Simulation summary

When Zn2Sn2P3As (C2) is calculated with PET-MAD-S 1.6 (machine-learned potential), the bulk modulus is 64 GPa.
We ran PET-OMat-S (machine-learned potential) on In3P2As (C222) and found that its volume is 27.5 Å³/atom.
When ordered Ge0.125Si0.875 (Pm) (-2.4% uniaxial strain parallel to [001]) is calculated with GFN1-xTB (tight binding), the lowest optical phonon at the zone centre (negative if imaginary) is 71.17 cm⁻¹.
We ran DFT-PBEsol on Sr2Ag2AsSb (P-6m2) and found that its volume is 25.8 Å³/atom.